Ni$_3$Al (Pm$\bar{3}$m, No. 221), randomly placed interstitial O atoms, 2.9 for every 100 sites of the host lattice, starting from ferromagnetic order / GGA-PBEsol / shortest O–O distance 2.46 Å / d$_{min}$(O–Al) 1.86 Å / d$_{min}$(O–Ni) 1.89 Å / shortest Al–Al distance 3.28 Å / d$_{min}$(Al–Ni) 2.32 Å / shortest Ni–Ni distance 2.41 Å